* 3R-CuRhO2: r2SCAN net magnetization 0.00 μB per atom
* zinc-blende gallium(III) phosphide: r2SCAN+rVV10 net magnetization 0.00 μB per atom
* Ni3Hg2S2 (R-3m): r2SCAN crystal density 9.17 g cm⁻³, energy relative to competing phases 18 meV/atom, cohesive energy (E_coh) 3.26 eV/atom, density of states at the Fermi energy 0.43 per eV per atom
* Li6Cu8Zn15 (R-3m): r2SCAN crystal density 6.89 g cm⁻³, energy relative to competing phases 7 meV/atom, cohesive energy (E_coh) 2.32 eV/atom, density of states at the Fermi energy 0.24 per eV per atom